Calculations on MgZnF4 (space group #65) (+0.8% strain applied along the [010] axis) with LDA yield a lowest zone-center optical phonon frequency (negative if imaginary) of 56.67 cm^-1.
With r2SCAN, we obtain for TaNbP2 (space group #44) (under biaxial strain of -3% in the (010) plane, other dimensions fixed) a lowest zone-center optical phonon frequency (negative if imaginary) of 174.8 cm^-1.
Calculations on TiNb2TaC4 (space group #10) (+3.6% strain along [010], no Poisson relaxation) with PET-MAD-S 1.6 (machine-learned potential) yield a lowest zone-center optical phonon frequency (negative if imaginary) of 90.42 cm^-1.
With PBEsol, we obtain for BaBeS2 (space group #156) a lowest zone-center optical phonon frequency (negative if imaginary) of 53.75 cm^-1.